DFT results

- CoCl2(10-14) with one added CoCl2 unit, reaction Co(hfac)* + Cl* → CoCl(hfac)(g) at the added Co atom (originally bonded to 4 Cl), cell area 1.49 nm²: r2SCAN+rVV10 (remark: not checked against measurements) energy to desorb the etch product 1.76 eV
- surface-fluorinated bixbyite Y2O3(111) (F coverage: 3.1 atoms/nm²), reaction YH2* + F* → Y vacancy + YH2F(g) at a top Y atom (originally bonded to 3 O and 3 F), cell area 1.94 nm²: HSE06-D3(BJ)//r2SCAN+rVV10 (remark: not checked against measurements) energy to desorb the etch product 8.62 eV
- (01-12) surface of α-AlF3 at its hexacoordinate site, reaction Al(CO)2* + 3 F* → Al vacancy + AlF3(CO)2(g) at a top Al atom (originally bonded to 6 F), cell area 1.92 nm²: HSE06-D3(BJ)//r2SCAN+rVV10 (remark: not checked against measurements; a state may be metastable) energy to desorb the etch product 2.57 eV
- ScF3(100) at its sixfold site, reaction ScBr2* + F* → Sc vacancy + ScFBr2(g) at a top Sc atom (originally bonded to 6 F), 1.62 nm² cell: rev-vdW-DF2//r2SCAN+rVV10 (remark: not checked against measurements; includes a rearrangement of the surface; the vacancy's form may be peculiar to r2SCAN+rVV10) energy to desorb the etch product 4.37 eV
- fluorinated α-Al2O3(0001), with 15.3 F per nm², reaction Al(NH2)* + 2 F* → Al vacancy + AlF2(NH2)(g) at a top Al atom (originally bonded to 3 O and 3 F), 1.37 nm² cell: r2SCAN+rVV10 (remark: not checked against measurements) energy to desorb the etch product 4.91 eV
- beta-PbF2 (111), reaction Pb(py)2* + 2 F* → Pb vacancy + PbF2(py)2(g) (py = pyridine) at a top Pb atom (originally bonded to 7 F), cell area 1.35 nm²: rev-vdW-DF2//r2SCAN+rVV10 (remark: not checked against measurements; a state may be metastable; crowded by its periodic images; the vacancy's form may be peculiar to r2SCAN+rVV10) energy to desorb the etch product 2.59 eV
- anatase TiO2(101) fluorinated to 10.3 F per nm², reaction Ti(NH3)2* + 4 F* → Ti vacancy + TiF4(NH3)2(g) at a top Ti atom (originally bonded to 4 O and 2 F), cell area 1.16 nm²: r2SCAN+rVV10 (remark: not checked against measurements; a state may be metastable) energy to desorb the etch product 3.55 eV
- fluorinated (-111) surface of monoclinic HfO2 with 18.3 F atoms per nm², reaction Hf(Me2amd)* + 3 F* → Hf vacancy + HfF3(Me2amd)(g) (Me2amd = N,N'-dimethylacetamidinate) at a top Hf atom (originally bonded to 6 F; already out on the surface, 6.3 Å from its lattice site), reconstructed surface, 1.31 nm² cell: HSE06-D3(BJ)//r2SCAN+rVV10 (remark: not checked against measurements; the surface has many rebuilt forms, and lower ones may exist; the surface is metastable, as it has a lower form) energy to desorb the etch product 2.73 eV
- GaF3(01-12) with one added GaF3 unit, reaction Ga(NMe2)* + 2 F* → GaF2(NMe2)(g) at the added Ga atom (originally bonded to 6 F), cell area 2.01 nm²: RPBE//r2SCAN+rVV10 (remark: not checked against measurements; a state may be metastable) energy to desorb the etch product 1.03 eV
- (01-12) FeF3 at the fivefold site, reaction Fe* + 3 F* → Fe vacancy + FeF3(g) at a top Fe atom (originally bonded to 5 F), cell area 1.33 nm²: ωB97M-V//r2SCAN+rVV10 (remark: not checked against measurements) energy to desorb the etch product 4.93 eV
- LaCl3(10-10), reaction La(OiPr)* + 2 Cl* → La vacancy + LaCl2(OiPr)(g) at a top La atom (originally bonded to 8 Cl), 1.96 nm² cell: rev-vdW-DF2//r2SCAN+rVV10 (remark: not checked against measurements) energy to desorb the etch product 4.51 eV
- CaF2 (111) surface, reaction Ca(py)* + 2 F* → Ca vacancy + CaF2(py)(g) (py = pyridine) at a top Ca atom (originally bonded to 7 F), cell area 1.52 nm²: RPBE//r2SCAN+rVV10 (remark: not checked against measurements) energy to desorb the etch product 4.01 eV